We ran ωB97M-V//ωB97X-D3(BJ) on the gas-phase dissociative electron attachment e⁻ + ZrCl3(NCO) → ZrCl3⁻ + NCO (remark: not checked against measurements; a ground state's spin is unsure) and found that its thermodynamic threshold energy at 0 K is 3.54 eV.
We ran r2SCAN+rVV10 on m-ZrO2 (space group P21/c) with substitutional Ga at 6.25% of cation sites and F at 3.12% of anion sites (unstressed, disorder represented by a single Zr30Ga2O62F2 quasirandom cell) and found that its volumetric mass density is 5.784 g/cc and its effective polar phonon frequency ω_eff is 348 cm-1.
When the reaction [C4H9S]* + Ru(EtCp)2 → EtCp* + [C4H9S]Ru(EtCp) (Ru(EtCp)2 = bis(ethylcyclopentadienyl)ruthenium) at a full inhibitor layer of butanethiol (bound by BuSH → C4H9S* + ½ H2; 5.9 per nm²) on clean (110) surface of molybdenum (A = 1.54 nm² per cell) is calculated with rev-vdW-DF2//r2SCAN+rVV10 (remark: not checked against measurements; a structure isn't fully relaxed; an inhibitor lifts off the surface, over an unknown barrier; from a constrained structure, not a true saddle), the ΔE‡ relative to the separated reactants is 8.79 eV and the ΔE‡ (from the adsorbed state) is 9.23 eV.
We ran transition-state theory on rev-vdW-DF2//r2SCAN+rVV10 on the reaction O-H* + HfI4 → O-HfI3* + HI at a full inhibitor layer of butylphosphonic acid (bound by BuPO3H2 + OH* → PC4H10O3* + H2O; 3.3 per nm²) on a-HfO2 slab with 6.7 surface OH per nm² (cell footprint 1.19 nm², gas pressure set to 10 Pa) (remark: not checked against measurements; from a constrained structure, not a true saddle; one patch of a glass that a learned potential made; the true top may be higher; with estimated vibrations) and found that its log10 k_fwd (k_fwd in s⁻¹, adsorbed reactant) at 250 °C is -0.4.
When Ir_6 on α-cristobalite SiO2(101) with 4.9 F/nm² (lowest-energy structure found, unreacted with the surface) is calculated with rev-vdW-DF2 (remark: the same calculation in r2SCAN+rVV10 missed its lab check; rests on an intact structure that is metastable against reacting with the surface), the formation energy per atom relative to the bulk metal is 3.35 eV, the per-atom atomisation energy of the adsorbed cluster into gas-phase atoms, leaving the clean slab is 4.36 eV, the E_frag (4 + 2 atoms, fragments adsorbed) is 5.10 eV and the E_frag (3 + 3 atoms, fragments adsorbed) is 5.86 eV.
When tetrakis(dimethylamido)hafnium adsorbed on a full inhibitor layer of aniline (bound by aniline → C6H6N* + ½ H2; 1.9 per nm²) on bare Ru(0001) (1.57 nm² cell) is calculated with optB88-vdW//r2SCAN+rVV10 (remark: not checked against measurements), the molecular ΔE_ads (negative for binding) is -1.19 eV.
When a C atom (in a molecule with no bond to the surface; bonded to 3 H and N; one of 2 alike) of intact adsorbed SiMe3(NMe2) on Si(100)-(2×1) with one OH and one H coadsorbed on each dimer in a non-alternating arrangement along the row (coverage 0.85 × 10¹⁴ cm⁻²) is calculated with r2SCAN ΔSCF on r2SCAN+rVV10 geometries (remark: not checked against measurements), the C 1s binding energy shift vs. C bound to 3 H and N in gas-phase DMATMS is -0.79 eV, the initial-state shift ΔE_init(C 1s) relative to C bonded to 3 H and N in a free Me3SiNMe2 molecule is 0.46 eV and the core-hole screening contribution to the C 1s BE shift with respect to C bonded to 3 H and one N in the free Me3SiNMe2 molecule is -1.25 eV.
We ran one-shot HSE06 on r2SCAN+rVV10 orbitals and geometries on a free-standing (110) film of 5 cation layers cut from tetragonal (P42/nmc) ZrO2 (indexed on a 3.6 × 3.6 × 5.2 Å cell, bare, held to its symmetry) (remark: not checked against measurements; keeps its phase only while its symmetry is held; the k-mesh can miss a band edge) and found that its E_vac − E_CBM(bulk) averaged over both faces is 3.02 eV.
When an H atom (neighbours Zn at 1.69 Å (which has 4 O), In at 2.43 Å (4 O); nearest O at 2.27 and 2.60 Å) with the most spin in its sphere at interstitial H (charge 0; as H on metal; nearest metals Zn at 1.7 Å, In at 2.4 Å, Zn at 2.7 Å, Zn at 3.0 Å and Zn at 3.8 Å) in a-InGaZnO4 at a low density of 5.53 g/cm³ is calculated with DFT (r2SCAN) (remark: a learned potential made the glass; the structure isn't a minimum in HSE06; this form is never the stable one in HSE06), the isotropic part of the ¹H hyperfine tensor is 829 MHz, the ¹H A-tensor principal value (smallest by absolute value) is 827 MHz, the middle eigenvalue of the ¹H hyperfine matrix (ordered by magnitude) is 830 MHz and the ¹H HFCC (largest-magnitude principal component) is 832 MHz.
When hexagonal Os (osmium) (P6_3/mmc) is calculated with DFT (r2SCAN) (remark: not checked against measurements), the area-normalized bulk ballistic conductance G_bal/A along [1-210] at 300 K is 1.17 ×10¹⁵ S/m².
When electron-impact ion-pair formation from gas-phase MoHF giving MoH⁺ and F⁻ is calculated with PBE0-D3(BJ)//ωB97X-D3(BJ) (remark: not checked against measurements), the thermodynamic threshold energy at 0 K is 9.38 eV.
When Ruddlesden-Popper Sr3Ti2O7 in which La occupies 2 of the Sr sites and Al occupies 2 of the Ti sites in each 2-formula-unit cell (lowest arrangement found, stress-free, space group Cmcm, the ideal Ruddlesden-Popper cell's axes a ≤ b) is calculated with DFT (LDA) (remark: the same calculation in r2SCAN+rVV10 missed its lab check), the ω_soft (E ∥ a) is 161 cm-1, the frequency of the soft mode polarized along b is 161 cm-1, the soft-mode wavenumber along c is 209 cm-1, the soft-mode fraction of the ionic dielectric constant along a is 0.28, the soft-mode fraction of the ionic dielectric constant along b is 0.28 and the ratio of the soft-mode dielectric strength to the ionic permittivity along c is 0.49.
We ran harmonic transition-state theory on RPBE//rev-vdW-DF2 on the reaction cyclo[C(CHCH2)CCCHCH]* → cyclo[C(CHCH)CCCHCH]* + H* on Si-terminated NiSi2(111) and found that its log10 of the forward rate coefficient in s⁻¹ at 200 °C is 3.6, its log10 of the forward rate coefficient in s⁻¹ at 300 °C is 5.3, its log10 of the forward rate coefficient in s⁻¹ at 400 °C is 6.6 and its log10(k_rev/s⁻¹) at 300 °C, per site at unit coverages is 4.5.
When the reaction Ru(EtCp)* → Ru* + (EtCp)* on Al-terminated RuAl(100) is calculated with harmonic transition-state theory on optB88-vdW//rev-vdW-DF2 (remark: the same calculation in rev-vdW-DF2 missed its lab check on barriers; no saddle, and the path may rise further), the log10 of the forward rate coefficient in s⁻¹ at 200 °C is -2.9, the log10 of the forward rate coefficient in s⁻¹ at 300 °C is -0.1, the log10 of the forward rate coefficient in s⁻¹ at 400 °C is 1.9 and the log10(k_rev/s⁻¹) at 300 °C, per site at unit coverages is 11.3.
When a vacant O site near the interface of orthorhombic-phase Hf0.5Zr0.5O2(100) on amorphous SiO2 (depth 5.7 Å into o-Hf0.5Zr0.5O2 measured from interface 2, 2 Hf + 1 Zr coordination) is calculated with TASK (remark: one site in one model; a metastable level in HSE06; the same calculation in HSE06 missed its lab check), the trap level E_t(0/-1) referenced to E_V of orthorhombic Hf0.5Zr0.5O2 is 4.67 eV and the trap level E_t(-1/-2) referenced to E_V of orthorhombic Hf0.5Zr0.5O2 is 4.52 eV.
When pyridine adsorbed on β-Si3N4(0001) with 6.0 OH and 6.0 NH per nm² (coverage 0.67 per nm², intact) is calculated with RPA+rSE@PBEsol//r2SCAN+rVV10 (remark: not checked against measurements; the surface is metastable, as it has a lower form), the E_ad (negative values indicate attraction to the surface) is -0.72 eV.
When a C dangling bond (backed by three Si, a C adatom on the hollow site) (charge 0; spin moment 1 μB; 0.4 Å into the amorphous SiO2 from the interface at the Si face (0001) of 4H-SiC; nearest its centre are C at 0.0 Å, Si at 2.0 Å and Si at 2.0 Å) in a stack of SiO2/4H-SiC (polar faces, model 3) is calculated with PBEsol on HSE06 geometries (remark: atoms' shifts narrowly missed their lab check; one small model of the interface), the defect-induced initial-state O 1s CLS of a single atom at 3.6 Å from the centre of the defect is -0.08 eV, the initial-state ΔBE(Si 2p) due to the defect (avg. of 3 atoms, 3.7 Å from defect center) is 0.00 eV and the initial-state ΔBE(C 1s) due to the defect (avg. of 2 atoms, 3.8 Å from defect center) is 0.01 eV.
We ran r2SCAN+rVV10 on an isolated Cu adatom at an Bi-alloyed close-packed step edge on Cu(100) (Bi in alternate edge sites) (remark: this method missed its lab check on metal adatoms; the added element's arrangement is assumed; one such structure, met by chance) and found that its adsorption energy from the free atom, once it has entered or rearranged the surface is -4.126 eV.
We ran RPBE on Cu_n (n = 6) on O-precovered W(110) (½ ML O in threefold hollows, 2×1 periodicity) (adsorption only, no surface reaction) (remark: the same calculation in r2SCAN+rVV10 missed its lab check; a larger cell may hold a lower, longer shape; rests on an intact structure that is metastable against reacting with the surface) and found that its energy of the heaped or upright form less the flat-lying form is -0.45 eV.
When a Cu atom occupying a Si lattice site in 4H-carborundum (4H polytype, charge -2, spin 1/2, on the hexagonal site of Si, about Cs symmetry, nucleus: C with 3 Si at 1.82 to 1.85 Å and 1 Cu at 2.01 Å, 2.01 Å from the atom with the most spin, mean of 2 alike) is calculated with PBEsol on HSE06 geometries, the carbon-13 contact hyperfine coupling is 30.4 MHz, the anisotropic ¹³C HFC A_aniso (A∥ = A_iso + 2A_aniso) is 18.7 MHz and the net spin within the atom's Voronoi cell is 0.194 electrons.
We ran binary-encounter-Bethe (BEB) theory on Hartree-Fock orbitals with an ωB97M-V threshold on gaseous NbBr2 (name: niobium dibromide) (remark: not checked against measurements; Hartree-Fock's electronic state may differ from DFT's) and found that its Maxwellian-averaged ionization rate coefficient at an electron temperature of 2 eV is 5.2e-16 m³/s, its Maxwellian-averaged ionization rate coefficient at an electron temperature of 3 eV is 3.9e-15 m³/s, its Maxwellian-averaged ionization rate coefficient at an electron temperature of 5 eV is 2.3e-14 m³/s and its Maxwellian-averaged ionization rate coefficient at an electron temperature of 10 eV is 1.1e-13 m³/s.
We ran B2GP-PLYP-D3(BJ)//ωB97X-D3(BJ) on electron-impact ion-pair formation from gas-phase VOCl2 giving VOCl⁺ and Cl⁻ (remark: not checked against measurements) and found that its thermodynamic threshold energy at 0 K is 9.31 eV.
We ran hybrid DFT (HSE06) on B on Al's site next to interstitial N in wurtzite AlN (P63mc) (in its lowest form at each charge) (remark: not checked against measurements) and found that its defect level E(0/-1) − E_v, hydrostatic strain with ΔV/V₀ = -1.5% is 2.729 eV, its defect level E(0/-1) − E_v, hydrostatic strain with ΔV/V₀ = +1.5% is 2.714 eV, its thermodynamic transition level ε(0/-1) relative to the valence band maximum under -2% biaxial strain in the (001) plane is 2.836 eV, its thermodynamic transition level ε(0/-1) relative to the valence band maximum under +2% biaxial strain in the (001) plane is 2.560 eV, its defect level E(0/-1) − E_v in the most stable orientation, uniaxially stressed along [100] to -1% strain is 2.755 eV and its defect level E(0/-1) − E_v in the most stable orientation, uniaxially stressed along [100] to +1% strain is 2.688 eV.
When gaseous CH2(SiMe3)2 (name: bis(trimethylsilyl)methane) is calculated with ωB97M-V without VV10//ωB97X-D3(BJ), the total dipole moment is 0.14 D and the static isotropic electronic polarizability α_iso is 20.6 Å³.
When the gas-phase reaction [WO2Cl2]2 → 2 WO2Cl2 is calculated with a collision-limit estimate on CCSD(T)//PBE0-D3(BJ) (remark: not checked against measurements; at the collision or kT/h limit), the log10 of an upper bound on the high-pressure rate constant in s⁻¹ at 200 °C is 13.0.
When the reaction Br* + H* → HBr(g) (recombinative desorption) at two neighbouring atoms of a step's edge (Si-Br and Ge-H) on otherwise H-passivated Si(001)-2×1 surface with non-rebonded SB steps (A = 4.73 nm² per surface cell) is calculated with rev-vdW-DF2//r2SCAN+rVV10 (remark: r2SCAN+rVV10 missed its lab check on barriers; a spin crossing wasn't calculated; a state with two lone dangling bonds may have a lower, spin-polarized form; its electronic state is in doubt; no saddle was found), the forward activation energy is 2.79 eV.
We ran r2SCAN with HSE06 band edges on a Sn atom occupying an Al lattice site in rhombohedral lanthanum aluminum oxide (chemical potentials referenced to the elemental phases) (remark: not checked against measurements) and found that its E_form (E_F at midgap) is 4.98 eV and its thermodynamically stable charge state at E_F = E_VBM + E_g/2 is 1 e.
We ran ωB97X-D3(BJ) on an intermediate complex in the ligand exchange MoOF4 + AlCl3 → MoOClF3 + AlCl2F in the gas phase (total spin 0, having both the existing and the new bonds) and found that its Al-F internuclear distance for the bond formed in going from reactants to products is 1.74 angstrom and its MBO of the Al–F bond that forms in the reaction is 0.73.
When an O atom (bonded to 4 In; 3.20 Å from the defect) at an O vacancy (charge 0; the missing O was bonded to 3 In and 1 Ga; nearest metals In at 1.9 Å, In at 2.2 Å, In at 2.5 Å, Ga at 3.1 Å and Ga at 3.5 Å) in a-InGaO (In:Ga = 3:1) is calculated with DFT (r2SCAN) (remark: such values missed their lab check; a learned potential made the glass; it may ionize in a larger cell; includes a lasting rearrangement of the glass), the C_Q(¹⁷O) is -2.81 MHz and the quadrupolar asymmetry is 0.27.
When cadmium-doped InP (F-43m) with a dopant concentration of 6.1×10²⁰ atoms/cm³ (3.12% of the indium replaced) (neutral dopants in a periodic supercell, lattice constants fixed at the undoped r2SCAN+rVV10 values, without SOC) is calculated with HSE06 on r2SCAN geometries (remark: not checked against measurements), the Fermi velocity relative to that of the undoped band, corrected for supercell zone folding is 1, the unfolded spectral weight at the Fermi wave vector k_F is 94 %, the fraction of the band's weight on cadmium at the Fermi surface is 2.5 % and the pre-doping band weight on the replaced atom at E_F is 0.8 %.
When perovskite LaLuO3 ((001) film at +1% biaxial strain, space group P21/m) is calculated with DFT (PBEsol) (remark: not checked against measurements), the strain energy relative to the unstrained cell is 10.8 meV per formula unit and the mean in-plane stress σ_∥ (tension positive) is 2.5 GPa.
When the removal of one surface atom as Rh(g) on H/Rh(111) with 4.0 H atoms nm⁻² adsorbed on the originally clean surface (surface area of 0.75 nm² per cell) is calculated with r2SCAN+rVV10 (remark: not checked against measurements; an upper bound; its electronic state is in doubt; r2SCAN+rVV10's magnetism here may be an artefact), the minimum removal energy over the sites sampled, any ligands coming from the surface is 7.11 eV.